Computed values

MgSiF6 (P42nm, no. 102) by DD-r2SCANH → calculated band gap 14.72 eV
MgFe2PdO6 (R3) by r2SCAN with spin-orbit coupling in second variation → orbital moment of the most magnetic atom in r2SCAN 0.013 μB